Formula; Space group; System; Theory; Remark; Result
SrAgTaS4; P21/m; (001) surface, 7.7 Å film; GGA-PBEsol; -; theoretical lowest direct bandgap 2.129 eV
Al₇Cu₃Ni₄; Amm2, orthorhombic; -; MACE-MPA-0 (machine-learned potential); -; formation energy -0.46 eV/atom
ZrIn₂Br₆; R3̄, rhombohedral; -; rev-vdW-DF2; -; average volume per atom 32.2 Å³ per atom
ZrNi3Ge2; P63/mmc; -; r²SCAN; -; electronic density of states near the Fermi level (within about 0.4 eV) 0.598 states/eV per atom
Hg₂Cd₃S₃Se₂; C2, monoclinic; -; r2SCAN+rVV10; -; electron band mass 0.07 m_0
ReZrS₄; -; point defect Bi_Re in a sheet, 1 out of 6; GGA-PBEsol; -; electron affinity 5.62 eV
TiMnTe4; P-3m1; neutral Mn vacancy, 24-atom cell, from the pure elements; r2SCAN+rVV10; -; E_f 2.72 eV
PdRh₂La₂; Immm, orthorhombic; (100) slab, 6.9 Å thick layer; GGA-PBEsol; -; surface formation energy 1.32 J/m^2
SnSi5; P3m1; neutral H interstitial, 36-atom cell; r²SCAN; -; max. displacement of host atoms 0.591 Å
PdPtMo; -; thin (110)-oriented layer, ~11 Å thick, indexed on the ordered crystal's axes, outermost Pd replaced by Ag; HSE; -; WF 5.07 eV
Nb8Ir; Fmmm; (001) surface, 13.7 Å film; r²SCAN; -; electronic density of states near the Fermi level (within about 0.2 eV) 0.902 states/eV per atom
Pb₂AlHf₅; I4/mcm, tetragonal; (101) slab, 7.4 Å thick layer; HSE03; -; WF 3.64 eV
Be2Zn3Se5; R3m; -; r²SCAN; -; theoretical lowest direct bandgap 2.500 eV
Ni₇Pt₂Fe₃; P4̄m2, tetragonal; -; GGA-PBEsol; -; bulk modulus B 233 GPa
FeAsO₄; Pmn2₁, orthorhombic; (100) slab, 5.8 Å thick layer; GGA-PBEsol; not the ground state; magnetic moment per atom 0.83 μ_B/atom
Re₄USc; P6₃mc, hexagonal; -; MACE-MPA-0 (machine-learned potential); doubtful: the cell and its end members may not have kept one structure; mixing energy relative to URe₂ and ScRe₂ in the P63/mmc structure 105.3 meV atom⁻¹
ZrTiSb2; P21; (001) surface, 11.0 Å film; GGA-PBEsol; -; electronic density of states near the Fermi level (within about 0.2 eV) 0.744 states/eV per atom
Ag2CuSiS4; I-4; In substituting for Si, 1 in 4; r2SCAN+SOC; -; electronic density of states near the Fermi level (within about 0.4 eV) 0.592 states/eV per atom
rhombohedral AlLaO₃; R3̄c, rhombohedral; point defect Zn_Al, 1 out of 14; r2SCAN+D4; -; "net magnetic moment of the simulation cell (spin only) 1 Bohr magnetons; maximum site-projected spin moment 0.129 Bohr magnetons"
Pb4SnSe2Te3; C2/m; -; GGA-PBEsol; doubtful: it relaxed to a cell whose proportions differ from the given one's by over 8%; ΘD (elastic) 199.1 K
CaCu2O4; I41/a; -; PBEsol+D3(BJ); -; "theoretical width of the largest electronic gap close to EF 0.721 eV; theoretical electronic gap between occupied and empty levels 0.721 eV"
NbSe₂; P6₃/mmc, hexagonal; point defect Cu_Nb (site 2 of 2), 1 out of 12; r²SCAN; -; electronic density of states near the Fermi level (within about 0.4 eV) 0.626 states/eV per atom
Mo₂TaTi; P4mm, tetragonal; (110) slab, 11.1 Å thick layer; r2SCAN+SOC; -; WF 4.59 eV
Pt3Sn; P63/mmc; -; LDA (VWN); -; electronic density of states near the Fermi level (within about 0.2 eV) 0.601 states/eV per atom
AlInS₂; C2/m, monoclinic; (110) slab, 5.1 Å thick layer; SevenNet-0 (machine-learned potential); -; surface formation energy 0.13 J/m^2
AuIrHf₄; P4/mmm, tetragonal; -; GGA-PBEsol; -; lowest zone-centre optic mode frequency (negative when imaginary) 64.60 cm-1
GaCo₃Fe₂; P3̄m1, trigonal; -; r2SCAN+rVV10; -; magnetic moment per atom 1.67 μ_B/atom
MgBe3Cd2Se6; P1; -; HSE; -; theoretical band gap 3.04 eV
InSc₂S; R3̄m, rhombohedral; (112̄0) slab, 7.1 Å thick layer; r²SCAN; -; surface formation energy 1.18 J/m^2
BiZnTi₆; Pm3̄, cubic; point defect Mg_Bi, 1 out of 4; HSE03; doubtful: the average over energy may be far from the value at the Fermi level itself, and can even change the other way; electronic density of states near the Fermi level (within about 0.4 eV) 1.103 states/eV per atom
MnAgLi₂Cl₆; P1, triclinic; point defect Vac_Cl (q = 0) (site 3 of 6), relative to the pure elements, supercell of 30 atoms; LDA; doubtful: it includes the strain energy of another functional's geometry; E_f 1.99 eV
Ta3MoN4; P2/m; B substituting for N (next to 1 Mo and 5 Ta), 1 in 16; r²SCAN; -; electronic density of states near the Fermi level (within about 0.4 eV) 0.309 states/eV per atom